Calculated properties

Cd1 O6 Pb1 Te1 (space group P-31c, no. 163), neutral vacant O site by DFT-r2SCAN -> change in net magnetic moment per vacancy 0.00 Bohr magnetons
Mo1 Na2 O4 (space group Fd-3m, no. 227), neutral vacant O site by DFT-r2SCAN -> change in net magnetic moment per vacancy 0.00 Bohr magnetons